First-principles data

## TaAl2 (Cmcm)
LAK results
enthalpy of formation: -0.31 eV per atom

## Zr2TiCu (P4/mmm), +3% isotropic strain within the (100) plane
HSE06 hybrid DFT results
lowest optical phonon frequency at Γ (imaginary shown as negative): 107.8 cm^-1